DFT results

DFT (r2SCAN) gives Sc11Rh4Ga9 (space group Cmmm) a field gradient Vzz (Rh) of 14.8 ×10²¹ V/m² and a field gradient's asymmetry (Rh) of 0.65.